Simulation summary

low-density amorphous InGaZnO₄ (5.24 g/cm³), O atom (bonded to 1 In and 2 Ga at 1.84 to 2.10 Å), pristine, quenched model 7; LAK on r2SCAN geometries (remark: such values missed their lab check; a learned potential made the glass); ¹⁷O quadrupolar coupling constant C_Q: 4.50 MHz